According to r2SCAN, ordered In0.5Ga0.25Al0.25P (space group R3m, No. 160) has a lowest optical phonon at the zone centre (negative if imaginary) of 49.01 cm⁻¹, a mean lattice thermal conductivity at 300 K of 36.50 W/(m K), a lattice thermal conductivity across the c axis at 300 K of 41.09 W/(m K) and a mean lattice thermal conductivity at 300 K with a single isotope of each element of 37.00 W/(m K). At the HISS+SOC level, Zn2HgCd3Te6 (space group P3m1, No. 156) shows an elastic Debye temperature of 182.9 K.